Simulation summary

[TASK] Pb2CdSnS4 (space group Pmm2, #25) (remark: doubtful: the gap is so narrow that the bands may be inverted): directionally averaged hole effective mass (harmonic mean) = 0.104 m₀
[DFT-r2SCAN] Ga4AlBAs4Sb2 (space group Cm, #8): formation enthalpy = -0.26 eV/atom
[DFT-HSE06] Ta4Ru2NiAl9 (space group P4mm), -1.5% biaxial strain in the (001) plane: volume = 14.9 A^3/atom
[optPBE-vdW] MgCd2Sn2Se5 (space group R3m, #160), 20% unlike-species pairs, R3m ordering: D(E) averaged from about 0.4 eV below to about 0.4 eV above EF = 0.073 states/eV per atom